r²SCAN on HSE06 geometries gives B on C's site next to interstitial O in 4H-SiC in P63mc (4H polytype, charge +2, spin 1/2, on the quasi-cubic site of C, about Cs symmetry, nucleus: C with 4 Si at 1.84 to 1.90 Å, 2.81 Å from the atom with the most spin, mean of 2 alike) (remark: in a test radical the isotropic part was over 25% off the all-electron value) an isotropic ¹³C hyperfine coupling a of 12.5 MHz and an axial ¹³C hyperfine coupling b (A∥ = a + 2b) of 5.41 MHz. DD-PBE0 on HSE06 geometries predicts that a vacancy of C next to a vacancy of C in C in Fd-3m (charge 0, spin 1, about C2 symmetry, nucleus: C with 4 C at 1.54 to 1.56 Å, 4.4 Å from the atom with the most spin, mean of 2 alike) (remark: the ground state is unsure; may be spin-contaminated) has an isotropic ¹³C hyperfine coupling a of -5.99 MHz, an axial ¹³C hyperfine coupling b (A∥ = a + 2b) of -1.10 MHz and a net spin on the atom (in its Voronoi cell) of -0.018 electrons.